BaSi4O9 (space group P321), at 300 K / r2SCAN / median phonon mean free path for heat conduction 20 nm / median velocity of the phonons responsible for heat conduction 2.6 km/s / median heat-carrier lifetime 9.4 ps
MnZrSnO6 (space group P42nm) / r2SCAN+U / u_rms of Mn along c at 298 K 0.050 Å / root-mean-square displacement of manganese perpendicular to the c axis at 298 K 0.055 Å / u_rms of Zr along c at 298 K 0.054 Å / root-mean-square displacement of zirconium perpendicular to the c axis at 298 K 0.068 Å / u_rms of Sn along c at 298 K 0.050 Å / root-mean-square displacement of tin perpendicular to the c axis at 298 K 0.059 Å
Ca3IrO6 (space group #14), temperature: 600 K / r2SCAN / cubic anharmonicity of the forces at classical thermal amplitudes as a percentage of the harmonic term 22 / percentage share of four-phonon interactions in the scattering of heat-conducting phonons 24 / percentage of κ_lat carried by phonon coherences 39
AlHfIrMg (space group #216) / r2SCAN / static dielectric constant 33.2